Computed values

Formula & Space group & Functional & Smallest principal plasma frequency [eV] & Largest principal plasma frequency [eV] & rms group velocity of electrons at the Fermi energy [10⁵ m/s] & Product of bulk resistivity and electron mean free path [10⁻¹⁶ Ω m²] & Resistivity times electron mean free path along the axis where the product is smallest [10⁻¹⁶ Ω m²] & Resistivity times electron mean free path along the axis where the product is largest [10⁻¹⁶ Ω m²] \\
\hline
LiScSi & P-62m & r2SCAN meta-GGA & 1.35 & 2.12 & 4.34 & 80.7 & 52.2 & 110.9 \\
CaIrAs & P2$_{1}$3 & r2SCAN meta-GGA & 2.67 & 2.67 & 5.42 & 37.4 & 37.4 & 37.4 \\
ThAsTe & I4/mmm & r2SCAN+rVV10 & 1.53 & 4.54 & 7.52 & 27.1 & 20.0 & 91.6 \\
CaCu$_{2}$Si$_{2}$ & I4/mmm & r2SCAN meta-GGA & 5.58 & 6.66 & 8.73 & 12.3 & 9.9 & 13.9 \\
NbCoP & Pnma & DFT (PBEsol) & 2.43 & 2.69 & 2.06 & 16.7 & 15.1 & 19.2 \\
La2CI & P63/mmc & DFT (PBEsol) & 0.70 & 3.51 & 4.05 & 24.5 & 16.6 & 461.9 \\
AgSeS & Pmn2$_{1}$ & r2SCAN meta-GGA & 4.22 & 4.91 & 6.32 & 15.3 & 13.3 & 17.3 \\
NaTc$_{3}$O$_{9}$ & P-3m1 & DFT (PBEsol) & 5.08 & 5.43 & 6.95 & 12.3 & 11.7 & 13.4 \\